Computed values

| compound | space group | system | theory | remark | result |
|---|---|---|---|---|---|
| ScCl₂* dissociation into ScCl* + Cl* on ScSi(010) (Sc/Si termination, c < a < b setting) | - | - | harmonic transition-state theory on r2SCAN+rVV10//rev-vdW-DF2 | the same calculation in rev-vdW-DF2 missed its lab check on barriers; the program warned about an electronic state; no saddle was found on the path | log10 of the forward rate constant in s⁻¹ at 200 °C 2.7; log10 of the forward rate constant in s⁻¹ at 300 °C 4.7; log10 of the forward rate constant in s⁻¹ at 400 °C 6.0; log10 of the backward rate constant in site⁻¹ s⁻¹ at 300 °C and unit coverages 12.1 |
| Ge(111) whose top-layer Ge atoms each carry one Cl | - | etch step (*Ge)3GeCl + H(g) → (*Ge)2GeHCl + *Ge• (H• breaking the Ge-Ge back bond), 1.25 nm^2 surface supercell | HSE06-D3(BJ)//r2SCAN+rVV10 with a ωB97M-V cluster correction | not checked against measurements; its electronic state is in doubt | reaction energy with the separated reactants as the zero of energy -0.69 eV |
| Al7BN8 | Cm | In on Al's site, an ordered alloy, on the 4b site with 4 N neighbours at a mean 1.90 Å | r2SCAN with HSE06 band edges | the carriers may be the host's own; a charge may not be stable; such peaks were too low in GaN | emission peak energy for radiative hole capture in charge state -1 3.60 eV |
| cubic zinc-blende GaN with 25% of the cations substituted by Mg and 25% by Hf | - | cell and ions relaxed to zero stress, single Ga₂₄Mg₁₂Hf₁₂N₄₈ SQS cell | PBEsol | not checked against measurements | energy relative to the wurtzite phase 52.1 meV per formula unit |
| N₂ on Mo(111) | - | - | optB88-vdW//rev-vdW-DF2 | the same calculation in rev-vdW-DF2 missed its lab check on binding energies | Gibbs adsorption energy within the harmonic approximation at 200 °C and 10 Pa -0.10 eV; Gibbs adsorption energy within the harmonic approximation at 300 °C and 10 Pa 0.15 eV; Gibbs adsorption energy within the harmonic approximation at 400 °C and 10 Pa 0.39 eV |
| Si substituting for Mo at the coincidence interface of tetragonal MoSi2(110) with N-terminated wurtzite AlN(000-1) | - | interface supercell with 4:9 surface cells, twist 0.1°, AlN strain components -2.8% and -3.1%, 1 antisite atom per 0.71 nm² | r²SCAN | not checked against measurements; an idealized interface, with no sites tried inside the AlN | ΔE_seg for the lowest-energy segregation site, bulk MoSi₂ substitutional reference (negative = attractive) -5.03 eV |
| Si(111), H-capped at every top Si atom, with Cl in place of 5.2 H per nm² | - | reaction H(surface) + HCl(g) → Cl(surface) + H2(g), 1.15 nm^2 surface supercell | r2SCAN+rVV10 | this method missed its lab check on metals | coverage-averaged reaction energy, 0 → this coverage -0.84 eV; mean ΔE_rxn from 2.6 nm⁻² up to this coverage -0.81 eV |
| Al-doped monoclinic Hf₀.₅Zr₀.₅O₂ (P21/c) with Al on 18.8% of cation sites and charge-compensating vacancies on 4.69% of O sites | - | cell and ions relaxed to zero stress, single Hf₁₃Zr₁₃Al₆O₆₁ SQS cell | LDA | not checked against measurements | smallest of the three pseudocubic lattice parameters 4.993 angstrom; pseudocubic lattice parameter b_pc, with a_pc ≤ b_pc ≤ c_pc 5.082 angstrom; max(a_pc, b_pc, c_pc) 5.149 angstrom |
| H₂* → 2 H* on Cu(111) | - | - | r2SCAN+rVV10//rev-vdW-DF2 | not checked against measurements | reaction energy for separately adsorbed reactants and products -0.67 eV |
| OH-terminated amorphous SiO₂ (4.1 OH nm⁻²) | - | reaction O-H* + Mo(cht)(CO)3 → O-Mo(CO)3(cht·H)* (Mo(cht)(CO)3 = tricarbonyl(cycloheptatriene)molybdenum) at a full inhibitor layer of acetic acid (bound by AcOH + OH* → C2H3O2* + H2O; 3.4 per nm²), less one molecule per cell,, simulation cell cross-section 1.45 nm² | r2SCAN+rVV10 | not checked against measurements; one patch of a glass that a learned potential made; the slab has a lower form | apparent barrier (transition state vs. separated reactants) 0.37 eV; transition-state energy relative to the adsorbed state 1.15 eV; change in transition-state energy on inhibition, inhibited minus uninhibited, most favourable site on each surface 0.32 eV; E(adsorbed products) − E(separated reactants) -0.40 eV |
| adsorbate-free Cu₂O(111) | - | ordered monolayer of the phosphonic acid C10H6F17O3P (R-PO(OH)2 → RPO3H* + H*, R = 1H,1H,2H,2H-perfluorodecyl, H* on a surface anion) | optB88-vdW on rev-vdW-DF2 geometries | not checked against measurements; a non-stoichiometric surface may be more stable; a small difference, which magnifies errors; at one density or more, includes a rearrangement of the surface; at one density or more, a proton has passed between the heads, so the equation gives their average form | ΔE_rxn per additional molecule for a coverage change from 2.15 to 3.23 nm⁻² (exothermic if negative) -4.0 eV |
| a-InGaZnO (In:Ga:Zn = 5:1:6) | - | O atom (neighbours Zn at 2.05 Å (which has 4 O), In at 2.08 Å (5 O), In at 2.17 Å (6 O), In at 2.18 Å (6 O)), pristine, quenched model 1 | r2SCAN ΔSCF | not checked against measurements; a learned potential made the glass | ΔE_B(O 1s) with respect to the pristine-film O average 0.00 eV |
| bare TiO₂ anatase (101) surface | - | Cl atom (bonded to Mo, and to Ti of the surface) of intact adsorbed MoO2Cl2, 0.86 nm⁻² coverage | r2SCAN on r2SCAN+rVV10 geometries | partly dissociated, with a bond stretched by over 18% | ground-state Bader charge of Cl -0.60 e; Bader charge of Cl with the core hole (hole charge included) 0.05 e; gain in QTAIM electron population of the adsorbate due to the core hole (exaggerates the charge transfer) 0.25 |
| adsorption structure of CH₃F on bare, non-hydroxylated α-Al₂O₃(0001) | - | coverage 0.73 × 10¹⁴ cm⁻², molecular state | r2SCAN+rVV10 | - | E_def,surf 0.20 eV; adsorbate preparation energy 0.08 eV; E_int between the deformed adsorbate and surface -1.36 eV; E_c^nl contribution to E_ads -0.16 eV; ZPE change on adsorption 0.05 eV; highest harmonic vibrational frequency of the adsorbate 3206 1/cm |
| a-InGaZnO₄ cooled at a rate of 270 × 10¹² K/s | - | O atom (bonded to 2 Ga and 1 Zn at 1.84 to 1.95 Å), pristine, quenched model 1 | LAK on r2SCAN geometries | such values missed their lab check; a learned potential made the glass | C_Q(¹⁷O) 3.94 MHz |
| gaseous VOBr | - | name: bromooxovanadium | ωB97M-V//ωB97X-D3(BJ) | - | ΔE for cation relaxation from the neutral equilibrium structure -0.60 eV; anion relaxation energy (E_relaxed − E_neutral geometry) -0.14 eV |
| the reaction RuCl* → Ru* + Cl* on Al-terminated RuAl(100) | - | - | harmonic transition-state theory on optB88-vdW//rev-vdW-DF2 | the same calculation in rev-vdW-DF2 missed its lab check on barriers | log10 of the forward rate constant in s⁻¹ at 200 °C 6.8; log10 of the forward rate constant in s⁻¹ at 300 °C 7.8; log10 of the forward rate constant in s⁻¹ at 400 °C 8.5; log10 of the backward rate constant in site⁻¹ s⁻¹ at 300 °C and unit coverages 7.7 |
| O-terminated TiN(111) (1 ML of O on the sites of the next N layer, with H on one third of the O atoms) | - | C atom (bonded to 2 H, C and Ga; one of 3 alike) of intact adsorbed GaEt3, 1.08 nm⁻² coverage | r2SCAN ΔSCF on r2SCAN+rVV10 geometries | not checked against measurements; an idealized termination; the hole is probably overscreened in this small cell | core-level C 1s binding-energy shift (relative to C bonded to 2 H, C and Ga in gaseous GaEt3, after adding the adsorbate-free surface's work function) -1.92 eV; final-state (screening) part of the C 1s shift (relative to C bonded to 2 H, C and Ga in gaseous GaEt3, after adding the adsorbate-free surface's work function) -1.33 eV |
| Si nitride Si-N scission by H₃PO₄ (SiF₃-NHSiH₃ cluster, aqueous phase) | - | 3 additional explicit water molecules, 1 M etchant, associative mechanism | B3LYP-D4/C-PCM | this method missed its lab check; ωB97M-V's Si-N barriers are far below those from measured etch rates | Gibbs free energy rise ΔG (25 °C, between the two barrier-defining points of ωB97M-V) 45.7 kJ mol⁻¹ |
| α-AlF₃(011̄2) (CN = 5 site) | - | reaction Al* + 3 F* + 2 HCl(g) → Al vacancy + AlFCl2(g) + 2 HF(g) at a top Al atom (originally bonded to 5 F), 1.92 nm^2 surface supercell | RPBE//r2SCAN+rVV10 | r2SCAN+rVV10 missed its lab check on which materials etch | overall reaction energy per atom removed 3.64 eV |
| an O vacancy in a stack of orthorhombic Hf0.5Zr0.5O2 between TiN(111) electrodes | - | 4.4 Å from the electrode's outer plane at interface 1, in the orthorhombic Hf0.5Zr0.5O2, at a site bonded to 2 Hf + 1 Zr, 6.3×10¹³ per cm² | r²SCAN | one site in one model | closest Hf-Hf approach across the vacancy 3.16 angstrom |
| amorphous Si3N4 with 4.3 NH2 and 4.3 NH per nm² | - | reaction AlH3(NMe3) → AlH3* + NMe3 (AlH3(NMe3) = trihydrido(trimethylamine)aluminium), 1.16 nm² cell, gas at 10 Pa | transition-state theory on ωB97M-V//r2SCAN+rVV10 | not checked against measurements; its edge-sharing tetrahedra may be unusually reactive; one patch of a glass that a learned potential made; the slab has a lower form | Arrhenius activation energy for desorption of the gaseous product at 250 °C 0.52 eV; base-10 logarithm of the product desorption rate constant in s⁻¹ at 250 °C 10.8 |
| adsorbate-free Co(0001) surface | - | ordered monolayer of the alkyne C6H10 (R-C≡CH → RCC* + ½ H2, R = butyl), areal density 4.76 nm⁻², 1-molecule supercell | BEEF-vdW on rev-vdW-DF2 geometries | this kind of calculation missed its lab check; such changes were mostly too negative | coating-induced work function change -1.18 eV |
| gaseous Ti(nPr)4 | - | - | PBE0-D3(BJ) | - | coordination bond length Ti-C, central atom to ligand 2.070 angstrom; intrinsic atomic orbital charge on the central Ti 1.39 e; Q_Bader of the central Ti 1.92 e |
| OH-terminated amorphous HfO₂ (6.7 OH nm⁻²) | - | (cyclopentadienyl)tris(dimethylamido)hafnium adsorbed on a full inhibitor layer of HCOOH (bound by HCOOH + OH* → CHO2* + H2O; 6.7 per nm²), less one molecule per cell,, simulation cell cross-section 1.19 nm² | transition-state theory on optB88-vdW//r2SCAN+rVV10 | not checked against measurements; one patch of a glass that a learned potential made; with estimated vibrations | activation energy for molecular desorption from the Arrhenius equation at 250 °C 1.14 eV; log10 k_des (k_des in s⁻¹) for desorption of the intact molecule at 150 °C 5.5; log10 k_des (k_des in s⁻¹) for desorption of the intact molecule at 250 °C 8.2; log10 k_des (k_des in s⁻¹) for desorption of the intact molecule at 350 °C 9.9 |
| an O vacancy near the interface of amorphous SiO2 on amorphous InGaZnO4 | - | 5.9 Å into the amorphous SiO2 from interface 2, total charge 0, reaction: Si-Si + H2O → Si-OH + H-Si | r2SCAN+rVV10 | one path at one site in one model; not checked against measurements | ΔE_IS vs. neutral site + H₂O(g) -0.53 eV; E_TS relative to neutral site + H₂O(g) 1.33 eV; final-state energy relative to the isolated neutral site and gas-phase H₂O -0.53 eV |
| W2C | P-31m | dissolved Cu, rich limits set by the pure elements or spontaneous vacancies, ignoring other compounds | r²SCAN | not checked against measurements | equilibrium activation energy for diffusion by the interstitial mechanism, relative to its most stable site (W-rich limit) 4.15 eV; equilibrium activation energy for diffusion by the interstitial mechanism, relative to its most stable site (C-rich limit) 4.20 eV |
| bare NiSi(010), in the setting Pnma, whose b is the shortest axis | - | C atom (bonded to H and 2 C, and to Ni of the surface; one of 2 alike) of intact adsorbed CoCp(CO)2, coverage 0.89 per nm² | r2SCAN+rVV10 | the thin slab distorts; the surface is metastable, as it has a lower form; partly dissociated, with a bond stretched by over 18%; a bond of the surface opens | carbon–hydrogen bond length 1.08 angstrom; smallest bond length d(C–C) 1.38 angstrom; longest C-C bond distance 1.50 angstrom; C(adsorbate)-Ni(surface) bond distance 2.31 angstrom; z coordinate relative to the highest non-hydrogen atom of the slab without adsorbate 1.9 angstrom |
| cyclo[C(CH)CCCCHCH]* + O* → cyclo[C(C)CCCCHCH]* + OH* on Ru(101̄5) | - | - | r2SCAN+rVV10//rev-vdW-DF2 | the same calculation in rev-vdW-DF2 missed its lab check | reaction barrier referenced to the separately adsorbed reactants 1.67 eV |
| amorphous indium-zinc oxide (2:1 In:Zn) | - | O atom (bonded to 3 In and 1 Zn at 2.09 to 2.21 Å), pristine, quenched model 2 | r2SCAN with semicore states | such values missed their lab check; a learned potential made the glass; the sign means little, as η is near 1 | C_Q(¹⁷O) 2.29 MHz |
| R3m-phase InGaZnO₄ doped on the Ga site at Ti/(Ti + Ga) = 25 at.% (3.1×10²¹ Ti atoms/cm³) | - | crystal with separate Ga and Zn layers, neutral dopants in a periodic supercell, undoped r2SCAN lattice parameters, without SOC | LAK on r2SCAN geometries | the same calculation in HSE06 missed its lab check; dopant states pin the Fermi level, so the carrier count is an estimate | Burstein–Moss shift of the undoped host at the same electron concentration in the rigid-band approximation 1.551 eV; electron effective mass from the plasma frequency (undoped host, rigid bands, same n) 0.552 m_0; unscreened Drude plasma frequency of the pure host with equivalent rigid-band electron doping 2.16 eV |
| the reaction cyclo[CCCH2CHCCHCHCH2]* → cyclo[CCCH2CHCCCHCH2]* + H* on Rh(211) | - | - | harmonic transition-state theory on r2SCAN+rVV10//rev-vdW-DF2 | the same calculation in rev-vdW-DF2 missed its lab check on barriers; the slab's lower magnetic state isn't used | log10 of the forward rate constant in s⁻¹ at 200 °C 11.0; log10 of the forward rate constant in s⁻¹ at 300 °C 11.4; log10 of the forward rate constant in s⁻¹ at 400 °C 11.7; log10 of the backward rate constant in site⁻¹ s⁻¹ at 300 °C and unit coverages 7.2 |